{"formula": "ZrZn5", "sg": "Cmmm", "xc": "r2SCAN", "mean atoms-in-molecules (AIM) charge on Zr [e]": 1.33, "mean atoms-in-molecules (AIM) charge on Zn [e]": -0.27}
{"formula": "Ba8Au2InN", "sg": "Cmmm", "xc": "r2SCAN", "mean atoms-in-molecules (AIM) charge on Ba [e]": 0.90, "mean atoms-in-molecules (AIM) charge on Au [e]": -1.60, "mean atoms-in-molecules (AIM) charge on In [e]": -2.11, "mean atoms-in-molecules (AIM) charge on N [e]": -1.89}
{"formula": "MnRb6S4", "sg": "#186", "xc": "r²SCAN+rVV10", "mean atoms-in-molecules (AIM) charge on Rb [e]": 0.77, "mean atoms-in-molecules (AIM) charge on Mn [e]": 1.14, "mean atoms-in-molecules (AIM) charge on S [e]": -1.44}
{"formula": "Tl2Ge3Cl8", "sg": "#12", "xc": "r²SCAN+rVV10", "mean atoms-in-molecules (AIM) charge on Tl [e]": 0.77, "mean atoms-in-molecules (AIM) charge on Ge [e]": 1.18, "mean atoms-in-molecules (AIM) charge on Cl [e]": -0.63}
{"formula": "Tl2AgAl3F12", "sg": "R-3m", "xc": "r2SCAN", "mean atoms-in-molecules (AIM) charge on Tl [e]": 0.91, "mean atoms-in-molecules (AIM) charge on Ag [e]": 0.81, "mean atoms-in-molecules (AIM) charge on Al [e]": 2.64, "mean atoms-in-molecules (AIM) charge on F [e]": -0.88}
{"formula": "Pd2CaSiAs", "sg": "#107", "xc": "r2SCAN", "mean atoms-in-molecules (AIM) charge on Ca [e]": 1.43, "mean atoms-in-molecules (AIM) charge on Pd [e]": -0.56, "mean atoms-in-molecules (AIM) charge on Si [e]": 0.58, "mean atoms-in-molecules (AIM) charge on As [e]": -0.89}
{"formula": "metascolecite (CaAl2Si3O10·2H2O)", "xc": "r2SCAN", "mean atoms-in-molecules (AIM) charge on Ca [e]": 1.68, "mean atoms-in-molecules (AIM) charge on Al [e]": 2.58, "mean atoms-in-molecules (AIM) charge on H [e]": 0.63, "mean atoms-in-molecules (AIM) charge on Si [e]": 3.34, "mean atoms-in-molecules (AIM) charge on O [e]": -1.62}
{"formula": "In2RaO4", "sg": "#11", "xc": "r2SCAN", "mean atoms-in-molecules (AIM) charge on Ra [e]": 1.61, "mean atoms-in-molecules (AIM) charge on In [e]": 1.90, "mean atoms-in-molecules (AIM) charge on O [e]": -1.35}
{"formula": "Zn4PtRh3", "sg": "#123", "xc": "r2SCAN", "mean atoms-in-molecules (AIM) charge on Rh [e]": -0.47, "mean atoms-in-molecules (AIM) charge on Pt [e]": -0.67, "mean atoms-in-molecules (AIM) charge on Zn [e]": 0.52}
{"formula": "Pt7InGe2Bi2", "sg": "#139", "xc": "r2SCAN", "mean atoms-in-molecules (AIM) charge on Pt [e]": -0.57, "mean atoms-in-molecules (AIM) charge on In [e]": 1.14, "mean atoms-in-molecules (AIM) charge on Ge [e]": 0.71, "mean atoms-in-molecules (AIM) charge on Bi [e]": 0.71}
{"formula": "IrBaTl2O6", "sg": "#31", "xc": "r2SCAN", "mean atoms-in-molecules (AIM) charge on Tl [e]": 1.32, "mean atoms-in-molecules (AIM) charge on Ba [e]": 1.60, "mean atoms-in-molecules (AIM) charge on Ir [e]": 2.03, "mean atoms-in-molecules (AIM) charge on O [e]": -1.05}
{"formula": "PaAcPb2Se6", "sg": "#146", "xc": "r²SCAN+rVV10", "mean atoms-in-molecules (AIM) charge on Pb [e]": 1.00, "mean atoms-in-molecules (AIM) charge on Ac [e]": 2.04, "mean atoms-in-molecules (AIM) charge on Pa [e]": 2.19, "mean atoms-in-molecules (AIM) charge on Se [e]": -1.04}
{"formula": "Mg4VN4", "sg": "P-1", "xc": "r2SCAN", "mean atoms-in-molecules (AIM) charge on Mg [e]": 1.67, "mean atoms-in-molecules (AIM) charge on V [e]": 1.84, "mean atoms-in-molecules (AIM) charge on N [e]": -2.13}
{"formula": "In10CuAgS16", "sg": "#115", "xc": "r2SCAN", "mean atoms-in-molecules (AIM) charge on Ag [e]": 0.46, "mean atoms-in-molecules (AIM) charge on Cu [e]": 0.58, "mean atoms-in-molecules (AIM) charge on In [e]": 1.44, "mean atoms-in-molecules (AIM) charge on S [e]": -0.96}
{"formula": "NiO2F", "sg": "#20", "xc": "r²SCAN+U", "mean atoms-in-molecules (AIM) charge on Ni [e]": 1.47, "mean atoms-in-molecules (AIM) charge on O [e]": -0.37, "mean atoms-in-molecules (AIM) charge on F [e]": -0.72}
{"formula": "TlPO3", "sg": "#114", "xc": "r2SCAN", "mean atoms-in-molecules (AIM) charge on Tl [e]": 0.84, "mean atoms-in-molecules (AIM) charge on P [e]": 3.85, "mean atoms-in-molecules (AIM) charge on O [e]": -1.56}